{"compound": "diffusion of the Si vacancy along the (211) twin boundary in C11b WSi2", "method": "r²SCAN", "remark": "not checked against measurements", "segregation energy relative to the same defect in bulk WSi2 (negative = favourable) [eV]": -0.99}